Calculated properties

Crystal	Space group	System	Method	Result
cubic K2SnCl6	Fm-3m	-	AM05	Poisson's ratio (Hill average) 0.272; longitudinal speed of sound in a polycrystal 2.661 km/s; transverse speed of sound in a polycrystal 1.490 km/s; elastic Debye temperature 159.5 K
MnCoZn2	I4/mmm	at 6 GPa	r2SCAN meta-GGA	volume 12.2 Å³/atom